Computed values

At the PET-MAD-S 1.6 (machine-learned potential) level, CsRbCl2 (P4/mmm, tetragonal) ((001) in-plane biaxial strain of +1%) shows an E_strain of 0.963 meV per atom and an average in-plane stress (σxx + σyy)/2 (tensile > 0) of 0.463 GPa. At the SevenNet-l3i5 (machine-learned potential) level, yttrium orthotantalate (Pmn2_1, orthorhombic) shows a lowest optical phonon frequency at Γ (imaginary shown as negative) of 21.62 cm-1.